First-principles data

| Crystal | Space group | Case | Functional | Result |
|---|---|---|---|---|
| monoclinic intermetallic LaLu3Co2Sn5 | Cm | - | HSE06 | density of states within about 0.4 eV of the Fermi energy 0.392 states/eV per atom; Lu4Co2Sn5–La4Co2Sn5 mixing energy (C2/m endmembers as reference) -5.092 meV per atom |
| tetragonal YRuIrB2 (yttrium ruthenium iridium boride) | I-4m2 | Ni dopant on a Ru site, substituted fraction x = 1/5 | GGA-PBEsol | density of states within about 0.4 eV of the Fermi energy 0.332 states/eV per atom |
| monoclinic Bi2Sn3As6 (bismuth tin arsenide) | Cm | - | SOGGA | density of states within about 0.4 eV of the Fermi energy 0.300 states/eV per atom |
| L12 Ni3Ge | Pm-3m | Mn substituting for Ge, 1 in 8 | r²SCAN+rVV10 | density of states within about 0.4 eV of the Fermi energy 0.593 states/eV per atom; spin polarization near the Fermi level -25.17 %; net spin magnetic moment per cell 8.527 Bohr magnetons; maximum local spin moment 3.754 Bohr magnetons |
| hexagonal intermetallic Ca2RhIn3 | P6_3/mmc | - | HSE06 | density of states within about 0.4 eV of the Fermi energy 0.408 states/eV per atom |
| rhombohedral intermetallic Co3Cu2Al2 | R3m | Ir dopant on a Co site (site 1 of 3), 16.7% Ir-doped | r²SCAN | density of states within about 0.4 eV of the Fermi energy 0.612 states/eV per atom; spin polarization near the Fermi level -45.28 %; net spin magnetic moment per cell 9.162 Bohr magnetons; maximum local spin moment 2.078 Bohr magnetons |
| tetragonal intermetallic WPd12Sn3 | P4/mmm | - | HSE06 | density of states within about 0.4 eV of the Fermi energy 0.404 states/eV per atom |
| trigonal ordered TaWS1.5Se2.5 | P3m1 | neutral antisite Se on the W sublattice (site 1 of 2), 48 atoms/cell | rVV10 | density of states within about 0.4 eV of the Fermi energy 0.438 states/eV per atom |
| tetragonal SrPdSb (strontium palladium antimonide) | I4_1md | neutral Sr monovacancy, 30 atoms/cell | LDA | density of states within about 0.4 eV of the Fermi energy 0.528 states/eV per atom |
| AlTa2C MAX phase | - | - | r²SCAN | density of states within about 0.4 eV of the Fermi energy 0.296 states/eV per atom |
| Ba2Mn2CoNiP4 | C222 | - | SOGGA11 | density of states within about 0.4 eV of the Fermi energy 0.616 states/eV per atom; BaMnCoP2–BaMnNiP2 mixing energy (I-4m2 endmembers as reference) -8.821 meV per atom |
| trigonal intermetallic Sr3Mg2Au4Ga2 | P-3m1 | - | HSE06 | density of states within about 0.4 eV of the Fermi energy 0.447 states/eV per atom |
| hexagonal Ta2NbMoSe8 (tantalum niobium molybdenum selenide) | P-6m2 | - | rVV10 | density of states within about 0.4 eV of the Fermi energy 0.568 states/eV per atom |
| Ag6InSb | P4/mmm | neutral In interstitial, 32-atom cell | rVV10 | density of states within about 0.4 eV of the Fermi energy 0.283 states/eV per atom |
| AlB2-type niobium diboride | - | - | HSE06 | density of states within about 0.4 eV of the Fermi energy 0.276 states/eV per atom |
| tetragonal intermetallic MoPd6Zn | P4/mmm | W dopant on a Mo site, substituted fraction x = 1/4 | GGA-PBEsol | density of states within about 0.4 eV of the Fermi energy 0.594 states/eV per atom |
| tetragonal intermetallic Zr2Zn3 | P4/mbm | neutral Zr monovacancy, 30 atoms/cell | HISS | density of states within about 0.4 eV of the Fermi energy 0.448 states/eV per atom |
| tetragonal HfNi2Si2 (hafnium nickel silicide) | I4/mmm | - | optB88-vdW | density of states within about 0.4 eV of the Fermi energy 0.545 states/eV per atom |
| Sr2CaIr | Pnma | Co substituting for Ir, 1 in 8 | r²SCAN+rVV10 | density of states within about 0.4 eV of the Fermi energy 0.587 states/eV per atom |
| tetragonal MgRh4Ge6 (magnesium rhodium germanide) | I-42m | neutral Rh monovacancy, 33 atoms/cell | GGA-PBEsol | density of states within about 0.4 eV of the Fermi energy 0.296 states/eV per atom |
| Ca2AgTeO6 | P1 | neutral Te-on-Ca antisite (site 1 of 2), 30-atom cell | mBEEF | density of states within about 0.4 eV of the Fermi energy 0.232 states/eV per atom |
| trigonal molybdenum mononitride (MoN) | P3m1 | In dopant on a Mo site, substituted fraction x = 1/18 | r²SCAN | density of states within about 0.4 eV of the Fermi energy 0.536 states/eV per atom |
| Nb2MoWO10 | P-4m2 | - | GGA-PBEsol | density of states within about 0.4 eV of the Fermi energy 0.291 states/eV per atom; NbMoO5–NbWO5 mixing energy (P4/nmm endmembers as reference) -1.550 meV per atom |
| triclinic HfTi2VSi8 (hafnium titanium vanadium silicide) | P1 | neutral antisite vanadium on the Si sublattice (next to 2 Hf, 2 Si, 2 Ti and 2 V), 36 atoms/cell | r²SCAN | density of states within about 0.4 eV of the Fermi energy 0.368 states/eV per atom |